Calculated properties

Compound, Symmetry, Case, Theory, Remark, Result
H-passivated Si(100)-2×1 with each dimer atom bonded to one H, -, "MoCl5 adsorbed on a full inhibitor layer of butylphosphonic acid (bound by BuPO3H2 + H* → PC4H10O3* + H2; 5.1 per nm²), less one molecule per cell,, cell footprint 1.18 nm², gas pressure set to 10 Pa", transition-state theory on rev-vdW-DF2//r2SCAN+rVV10, not checked against measurements; with estimated vibrations, "log10 of the equilibrium fractional coverage by the intact molecule at 400 °C, ignoring reactions -8.8"
In-Ga-O in the amorphous phase (In:Ga at. ratio 3:1), -, "Ga atom (bonded to 4 O; 3.94 Å from the defect) at an O vacancy holding one H (charge +1; as H on metal; the missing O was bonded to 4 In; nearest metals In at 2.0 Å, In at 2.4 Å, In at 2.5 Å, In at 2.6 Å and In at 3.2 Å)", r2SCAN, such values missed their lab check; a learned potential made the glass, nuclear quadrupole coupling constant C_Q of ⁷¹Ga -16.1 MHz; asymmetry parameter η of the electric field gradient tensor 0.57
*BH3 + *Cl → *BH2 + *HCl on Ni(111), -, -, r2SCAN+rVV10//rev-vdW-DF2, "the same calculation in rev-vdW-DF2 missed its lab check; probably too high; only an estimate, as no saddle converged", activation barrier with respect to the separately adsorbed reactants 2.23 eV
the gas-phase reaction Al(CH3CH(CH3)O)(CH3)2 + SiH(OSiH3)3 → AlH(CH3CH(CH3)O)(CH3) + Si(CH3)(OSiH3)3, -, second reactant: a molecular model of a hydride; surface modeled: silica, ωB97X-D3(BJ), -, reaction entropy change ΔS at 298 K and a pressure of 1 bar -21.0 J/(mol K); change in zero-point energy on reaction -1.4 kJ mol⁻¹
freestanding 1T-ZrSe2 monolayer with one Sb adatom, -, -, rev-vdW-DF2, a carrier spreads over the cell; its spin or shape changed in this method; not checked against measurements, formation energy for q = 0 with μ_Sb = E(bulk Sb) 1.52 eV
wurtzite-type AlN with beryllium substituted on 16.7% and germanium on 16.7% of the cation sites, -, "no applied stress, one SQS realization with cell contents Al32Be8Ge8N48", r2SCAN+rVV10, this method missed its lab check, kt² 3.7 %
fluorinated α-Al2O3(0001) (15.3 bridging F/nm²) with adsorbed ClF3, -, "molecular adsorbate, areal density 0.73 nm⁻²", ωB97M-V//r2SCAN+rVV10, not checked against measurements, E_ads (negative for stable adsorption) -0.27 eV
Mo(acac)3* decomposition to Mo(acac)2* and acac* over Mo(110), -, acac: acetylacetonate, harmonic transition-state theory on rev-vdW-DF2, "this method missed its lab check on barriers; the barrier may be too low, as DFT didn't follow the whole path; an earlier saddle may be higher", log10 kf(200 °C) in s⁻¹ 2.2; log10 kf(300 °C) in s⁻¹ 4.1; log10 kf(400 °C) in s⁻¹ 5.5; log10 of the backward rate constant in site⁻¹ s⁻¹ at 300 °C and unit coverages -6.1; reactive sticking coefficient at 300 °C (log10) 0.0
"Hf(NEt2)4 adsorbed on TiN(111), with a full layer of NH in the places of the next N", -, "molecular adsorbate, areal density 0.68 nm⁻²", vdW-DF2, not checked against measurements; an idealized termination, E_ads (negative for stable adsorption) -0.89 eV
GaInO4Zn, P2/m, "Tc substituting for Ga, ordered cations, spin moment of 3 μB in the +1 charge state and 4 μB in the 0 charge state", r2SCAN, one charge would lose its carrier to a band, configuration coordinate displacement ΔQ for the +1/0 transition 2.96 amu^½ Å; largest single-atom relaxation between charge states +1 and 0 0.24 Å
"In-Ga-Zn oxide (amorphous, 1:3:6 metal atomic ratio)", -, "Ga atom (bonded to 4 O at 1.82 to 1.91 Å), defect-free quenched configuration #3", LAK on r2SCAN geometries, such values missed their lab check; a learned potential made the glass, nuclear quadrupole coupling constant C_Q of ⁷¹Ga 14.4 MHz
gaseous tetrakis(ethylmethylamido)hafnium (Hf(NEtMe)4), -, "C atom (bonded to 3 H and N; one of 4 alike), single molecule in vacuum", HSE06 ΔSCF on r2SCAN+rVV10 geometries, "its lab check passed, but lacked some of these elements", "C 1s core ionization energy (vacuum-level reference, calibrated using one measured peak) 290.76 eV; XPS chemical shift of C 1s vs. C bonded to 4 H in CH4(g) -0.08 eV"
B1 magnesium oxide, -, "Na_Mg defect, lowest-energy structure taken separately for each charge", HSEsol, not checked against measurements, "ΔV_rel (q = -1, EF = EV) 5.3 Å3; relaxation volume ΔV_rel of the -1 charge state, Fermi energy at the conduction band edge -4.9 Å3; slope of defect formation energy vs. (001) biaxial tensile strain, charge state -1, Fermi level at VBM -79 meV/%; ∂E_form/∂ε for [110] uniaxial loading with free lateral relaxation, tensile strain positive, charge -1, Fermi energy at the VBM -37 meV/%"
W_In + H near the interface of amorphous Al2O3 on amorphous In3GaZn2O8, -, 0.3 angstroms inside the In3GaZn2O8 (amorphous) from interface 1, HSE06, one site in one model; shallow levels aren't counted, stable defect charge from VBM to CBM of amorphous In3GaZn2O8 4 e
"Ni single atom + V_S(top) + V_S(bottom), same column, in free-standing 1H-TaS2 monolayer", -, -, RPBE on rev-vdW-DF2 geometries, the same calculation in r2SCAN+rVV10 missed its lab check, "binding energy at the most stable site, relative to the free atom (positive = bound) 4.19 eV; transition-state energy for penetration relative to the free atom -3.13 eV; lowest-energy-site energy with respect to an adatom on the pristine monolayer -0.73 eV; energy difference between the penetration transition state and an adatom on the pristine sheet, positive if the transition state is higher 0.32 eV"
"HfO2:Gd (Pca2₁, 6.25% cation-site substitution, 1.56% of O sites vacant for charge balance)", -, "zero external stress, single Hf30Gd2O63 SQS cell, concerted ferroelectric switching via tetragonal geometry", HSE06 on r2SCAN+rVV10 geometries, the tetragonal structure is distorted; 4f levels left out, theoretical band-gap energy (at the transition state) 5.41 eV
the reaction AlCpI2* → AlI2* + (Cp)* on Al/Rh-terminated RhAl(110), -, -, harmonic transition-state theory on r2SCAN+rVV10//rev-vdW-DF2, "the same calculation in rev-vdW-DF2 missed its lab check on barriers; close to its periodic image, so may depend on the cell's size; the barrier may be far too high, as the path may not begin at the reactant's lowest pose; only an estimate, as no saddle converged", log10 kf(200 °C) in s⁻¹ -1.0; log10 kf(300 °C) in s⁻¹ 1.7; log10 kf(400 °C) in s⁻¹ 3.7; reactive sticking coefficient at 300 °C (log10) 0.0
unmodified WO3(001) in the monoclinic phase, -, "ordered monolayer of the phosphonic acid C12H11O3P (R-PO(OH)2 → RPO3H* + H*, R = biphenyl-4-yl, H* on a surface anion), coverage 1.84 molecules nm⁻², 1 per surface cell", BEEF-vdW on rev-vdW-DF2 geometries, "this kind of calculation missed its lab check; such changes were mostly too negative; protons moved, so the layer isn't quite the equation's product", Φ_coated − Φ_uncoated (step in E_vac at zero band bending) -1.10 eV
"AlN(0001), with NH2 on three in four of the top Al atoms and NH3 on the rest, carrying the product of N-H* + Mo(NtBu)2(NMe2)2 → N-Mo(NtBu)2(NMe2)* + HNMe2", -, "reaction Mo(NtBu)2(NMe2)* + H2 → MoH(NtBu)(NHtBu)(NMe2)*, A = 1.00 nm² per cell", r2SCAN+rVV10, the polar slab has an unscreened field; the precursor's own reaction is doubtful, q_Bader of the reacting Mo atom at the transition state 2.28 e; q_Bader of the reacting N atom at the transition state -1.22 e
α-quartz SiO2(0001) with 9.7 F per nm², -, "etch step (*O)2SiF2 + HCl(g) → (*O)SiClF2 + *OH (HCl breaking the Si-O back bond), 1.44 nm² cell", r2SCAN+rVV10, not checked against measurements, ΔE_ads prior to reaction (< 0 when bound) -0.22 eV; reaction energy from separated reactants to product 0.55 eV; reaction energy from separated reactants to product at the most favorable site found 0.12 eV
a-Si3N4 with an areal density of 4.3 per nm² for NH2 and 4.3 per nm² for NH, -, "tricarbonyl(trimethylenemethane)ruthenium adsorbed on a full inhibitor layer of CF3COOH (bound by CF3COOH + NH2* → C2O2F3* + NH3; 3.4 per nm²), cell footprint 1.16 nm², gas pressure set to 10 Pa", transition-state theory on rev-vdW-DF2//r2SCAN+rVV10, not checked against measurements; one patch of a glass that a learned potential made; the slab has a lower form; with estimated vibrations, "log10 of the equilibrium fractional coverage by the intact molecule at 250 °C, ignoring reactions -10.5"
H-occupied O vacancy in amorphous In-Zn oxide with In:Zn = 2:1, -, "q = +1, H–In = 1.89 and 2.08 Å, nearest O at 2.67 Å from H", r2SCAN, a learned potential made the glass; this method's wavenumbers just missed their lab check, highest H vibrational frequency in the harmonic approximation 1258 cm⁻¹; H Bader charge -0.45 e
OH/4H-SiC(0001) (one adsorbate on each top Si) after OH → Cl substitution at 3.1 nm⁻², -, "reaction OH(surface) + HCl(g) → Cl(surface) + H2O(g), surface area of 0.98 nm² per cell", RPA@PBEsol//r2SCAN+rVV10, r2SCAN+rVV10 missed its lab check on metals; on the hexagonally stacked one of this polytype's two terraces; the starting surface has a lower form, average reaction energy from zero to this coverage 0.39 eV
Pt(111) + 8.4 F nm⁻² (terrace), -, "etch step *PtF5 + *F → PtF6(g) (the Pt is an adatom, and takes F from the terrace), surface area of 1.07 nm² per cell", transition-state theory on RPBE//r2SCAN+rVV10, not checked against measurements; its electronic state is in doubt; the products lie above the transition state, "lg k from the beginning of the path, k in s⁻¹, at 25 °C -0.5; lg k from the beginning of the path, k in s⁻¹, at 250 °C 5.0; lg k from the beginning of the path, k in s⁻¹, at 600 °C 7.9"